Simulation summary

crystal & symmetry & theory & result \\
\hline
Ru5Hf4Mg & P4/mmm & r²SCAN & nearest neighbours (Hf–Ru) 2.71 Å; nearest neighbours (Mg–Ru) 2.78 Å \\
NbScS4 & C2/m & r²SCAN+rVV10 & nearest neighbours (Nb–S) 2.43 Å; nearest neighbours (Sc–S) 2.54 Å \\
Pd6Sr2AsTe & Pmmn & r²SCAN & nearest neighbours (Pd–As) 2.43 Å; nearest neighbours (Pd–Te) 2.59 Å; nearest neighbours (Sr–Pd) 3.14 Å \\
Ga3Zn9La & C2/m & r²SCAN & nearest neighbours (Zn–Zn) 2.48 Å; nearest neighbours (Zn–Ga) 2.60 Å; nearest neighbours (La–Zn) 3.19 Å \\
Co2Mg9Y6 & Pnnm & r²SCAN & nearest neighbours (Co–Co) 2.21 Å; nearest neighbours (Mg–Co) 2.69 Å; nearest neighbours (Y–Co) 2.82 Å; nearest neighbours (Mg–Mg) 2.93 Å; nearest neighbours (Y–Mg) 3.25 Å \\
MnZn5 & Cmmm & r²SCAN & nearest neighbours (Zn–Zn) 2.65 Å; nearest neighbours (Mn–Zn) 2.69 Å \\
Cu6SrSb2 & P4/mmm & r²SCAN & nearest neighbours (Cu–Cu) 2.50 Å; nearest neighbours (Cu–Sb) 2.60 Å; nearest neighbours (Sr–Sb) 3.47 Å \\
Sc6Mn5Al7 & P63/mcm & r²SCAN & nearest neighbours (Mn–Mn) 2.60 Å; nearest neighbours (Mn–Al) 2.62 Å; nearest neighbours (Sc–Al) 3.05 Å \\
Au6TiSc5 & Immm & r²SCAN & nearest neighbours (Sc–Au) 2.82 Å; nearest neighbours (Ti–Au) 2.99 Å \\
ordered Cs0.5Rb0.5RuO4 & C2/m & r²SCAN & nearest neighbours (Ru–O) 1.72 Å; nearest neighbours (Rb–O) 2.83 Å; nearest neighbours (Cs–O) 3.37 Å \\
Bi4KF13 & I-4 & r²SCAN & nearest neighbours (Bi–F) 2.19 Å; nearest neighbours (K–F) 2.56 Å \\
Al3VTi2 & Cmmm & r²SCAN & nearest neighbours (Ti–V) 2.75 Å; nearest neighbours (Ti–Al) 2.77 Å; nearest neighbours (Al–Al) 2.78 Å \\
C16H13BrN4O4S & P-1 & r²SCAN+rVV10 & nearest neighbours (C–H) 1.08 Å; nearest neighbours (O–N) 1.23 Å; nearest neighbours (C–N) 1.29 Å; nearest neighbours (C–C) 1.38 Å; nearest neighbours (O–S) 1.44 Å; nearest neighbours (C–Br) 1.90 Å \\
PtNd2BaO5 & P4/mbm & r²SCAN & nearest neighbours (Pt–O) 2.01 Å; nearest neighbours (Nd–O) 2.32 Å; nearest neighbours (Ba–O) 2.97 Å \\
Cd3K2F8 & C2/m & r²SCAN & nearest neighbours (Cd–F) 2.21 Å; nearest neighbours (K–F) 2.60 Å \\
AlV4MgC2 & P-6m2 & r²SCAN & nearest neighbours (V–C) 1.99 Å; nearest neighbours (V–Al) 2.74 Å; nearest neighbours (Mg–Mg) 2.92 Å \\